* Ta5W4Mo [P4/mmm], (110) surface, 9.1 Å film: EAM (force field) surface energy 2.20 J/m2
* Co5Se8 [F-43m], (001) slab, 9.7 Å thick film: HSE06 (remark: doubtful: it includes the strain energy of another functional's geometry) surface energy 0.34 J/m2
* CdSnSb2 [I-42d], (110) slab, 9.2 Å thick film: SCAN+rVV10 (remark: doubtful: it includes the strain energy of another functional's geometry) surface energy 0.55 J/m2
* Ti5Sb3 [I4/mcm], (101) surface, 7.2 Å film: PET-OMat-S (machine-learned potential) surface energy 0.96 J/m2
* MgZr3 [Pmmn], (001) slab, 11.0 Å thick film: MS-B86bl surface energy 1.35 J/m2
* CuAlSSe [Cc], (010) slab, 3.8 Å thick film: PET-OMat-S (machine-learned potential) surface energy 0.34 J/m2
* ordered Mg0.5Hg0.25Zn0.25Te [P3m1], (11-20) slab, 6.7 Å thick film: PET-MAD-S 1.6 (machine-learned potential) surface energy 0.30 J/m2
* Ca3Ni2Ga3 [C2/m], (010) slab, 8.2 Å thick film: r²SCAN surface energy 1.20 J/m2
* Sr3Pt4Ge2 [C2/m], (001) slab, 8.5 Å thick film: r2SCAN+D3(BJ) surface energy 1.03 J/m2
* La2Cu2Ga [P4/mbm], (101) surface, 7.0 Å film: WC (remark: doubtful: it includes the strain energy of another functional's geometry) surface energy 1.31 J/m2
* Ba2Zn2PAsO [Cm], (010) slab, 6.1 Å thick film: r²SCAN surface energy 0.84 J/m2
* Rb2Cd2SSe2 [C2/m], (110) slab, 12.2 Å thick film: AM05 (remark: doubtful: it includes the strain energy of another functional's geometry) surface energy 0.29 J/m2
* SrAu4ZnIn [I-4m2], (100) slab, 3.5 Å thick film: r²SCAN surface energy 0.96 J/m2
* Zr5C4N [Immm], (001) slab, 16.4 Å thick film: r²SCAN surface energy 3.48 J/m2
* SrIr2In2 [I4/mmm], (100) slab, 9.0 Å thick film: r²SCAN surface energy 1.07 J/m2
* Nb5Ir4Pd [P4/mmm], (101) slab, 11.2 Å thick film: GGA-PBEsol surface energy 2.91 J/m2